DFT results

crystal  space group  theory  ΔE_f [eV per atom]
Zr12AlGaO2  R-3  SevenNet-0 (machine-learned potential)  -0.7
BaAu2SnSeS3  P1  PET-OMat-S (machine-learned potential)  -0.7